{"formula": "HCdOBr", "sg": "P63mc", "xc": "GW (G₀W₀@PBE)", "computed band gap [eV]": 3.34}
{"formula": "AgCuIn2S4", "sg": "I-4, tetragonal", "xc": "DFT-HSE06", "computed band gap [eV]": 1.17}
{"formula": "Al2LaSbO6", "sg": "P4/mmm", "case": "2 + 2 superlattice", "xc": "DFT-PBEsol", "me* [m_e]": 0.53}
{"formula": "NbWMo6", "sg": "Pmmm", "case": "1 + 1 superlattice", "xc": "PET-OMAD-S (machine-learned potential)", "G_VRH [GPa]": 91.34, "isotropic Young's modulus in the Voigt–Reuss–Hill (VRH) scheme [GPa]": 244.3}
{"formula": "ordered In0.5Ga0.5S", "case": "2D sheet, double layer, interlayer rotation 180°, S at the Ga top site", "xc": "DFT (LDA)", "remark": "doubtful", "ionization energy [eV]": 5.79}
{"formula": "ScAlB2N4", "sg": "P3m1", "case": "2 + 2 superlattice", "xc": "DFT-PBEsol", "ΔEf [eV/atom]": -0.92}
{"formula": "tungsten disulfide (WS2)", "sg": "P6_3/mmc, hexagonal", "xc": "GW (G₀W₀@LDA)", "computed band gap [eV]": 1.34, "lab value": "band gap 1.4 eV (indirect, bulk)"}
{"formula": "potassium hexachlorotellurate (K2TeCl6)", "sg": "Fm-3m, cubic", "xc": "DFT-PBE", "hole eff. mass (directional harmonic avg.) [m_e]": 1.437}
{"formula": "GaInNAs", "sg": "P3m1", "xc": "PET-OMat-S (machine-learned potential)", "bulk modulus K [GPa]": 67}
{"formula": "bismuth(III) sulfide (Bi2S3)", "case": "2D sheet, bilayer, one layer rotated by 180°, S directly above S", "xc": "PBE+D3(BJ)", "computed smallest direct gap [eV]": 1.099}
{"formula": "La2Y2SbBi3", "sg": "P4/mmm", "case": "1 + 1 superlattice", "xc": "DFT-PBE", "theoretical density [g/cm³]": 7.388, "average distance from each atom to its closest neighbor [angstrom]": 3.227, "a [angstrom]": 6.476, "unit-cell edge length c [angstrom]": 6.454, "La–neighbour distance averaged over the 6 closest atoms [angstrom]": 3.234, "Y–neighbour distance averaged over the 6 closest atoms [angstrom]": 3.234}
{"formula": "NbCr2RuCN", "sg": "Pm", "case": "2 + 2 superlattice", "xc": "DFT-PBEsol", "remark": "doubtful: a missing or small moment may come from starting with too little spin, or none", "DOS within ~0.4 eV of EF [states/eV per atom]": 0.686}